Calculated properties

crystal & space group & functional & electron effective mass [m0] \\
\hline
InYSb2S8 & C2/m, monoclinic & r²SCAN+D3(BJ) & 0.56 \\
LiAlSe2 & P-4m2 & DFT-LDA & 0.19 \\
HgZnS2 & P3m1 & MS2 & 0.09 \\
Mg2Hg2STe2Se & Amm2, orthorhombic & GGA-PBEsol & 0.07 \\
VGaO4 & I41/a, tetragonal & PBEsol+U & 1.90 \\
Sn2GeS3Se3 & P3m1 & r²SCAN+D3(BJ)-ATM & 0.44 \\
Cs2SiCl4Br2 & I4/mmm, tetragonal & r2SCAN meta-GGA & 0.62 \\
TaBi2NaO6 & R3, rhombohedral & r²SCAN+D3(BJ)-ATM & 0.99 \\